We ran HSE06 on dysprosium aluminate (P63cm, no. 185) (remark: 4f levels left out) and found that its calculated minimum direct band gap is 5.71 eV.

We ran HSE06 on calcium carbide (P3121, no. 152) and found that its calculated minimum direct band gap is 4.65 eV.

We ran PBE on Cs2 Pd1 (Pnma, no. 62) and found that its calculated minimum direct band gap is 1.17 eV.

When Ba1 Lu2 O5 Zn1 (I4/mcm, no. 140) is calculated with HSE06, the calculated minimum direct band gap is 5.09 eV.